## interstitial O at the (211) twin boundary in θ-CuAl2, one solute atom per 0.74 nm²
RPBE results
remark: not checked against measurements
most negative segregation energy from an interstitial site in bulk CuAl2 (negative if segregation is favoured): -0.39 eV